{"compound": "TaMo₃N₄", "space_group": "P-6m2", "system": "neutral Mo vacancy (site 2 of 2), 32 atoms/cell", "method": "PBEsol", "density of states within about 0.4 eV of the Fermi level [states/eV per atom]": 0.351}